HSE06 gives CaCo3Si4O12 (space group P1) a theoretical energy band gap of 4.03 eV.

r2SCAN gives RhPtZn3Sn2 (space group P63/mmc) a theoretical energy band gap of 0.00 eV.

HSE06 predicts that K5HF4 (space group C2/m) has a theoretical energy band gap of 5.35 eV.

r2SCAN predicts that V4Mn2Fe3 (space group P-3m1) has a theoretical energy band gap of 0.00 eV.

HSE06 gives Fe5V(PO4)6 (space group P1) a theoretical energy band gap of 1.38 eV.

HSE06 gives FeTa2F12 (space group P-1) a theoretical energy band gap of 3.77 eV.

HSE06 gives Tl2ThAs2O6 (space group C2/m) a theoretical energy band gap of 3.45 eV.

HSE06 predicts that P2-NaCoO2 (space group P63/mmc) has a theoretical energy band gap of 4.04 eV.

HSE06 gives CaZrAs2 (space group R3m) a theoretical energy band gap of 0.00 eV.

In experiments on K3Sb7O9S3 (P63), the optical gap is 2.25 eV (cetineite, single crystal, 298 K, photoconductivity onset). HSE06 predicts that K3Sb7O9S3 (space group P63) has a theoretical energy band gap of 2.54 eV.

HSE06 predicts that LaUSe4 (space group C2/m) has a theoretical energy band gap of 1.69 eV.

r2SCAN gives Sr3Sn2S7 (space group Pbam) a theoretical energy band gap of 0.76 eV.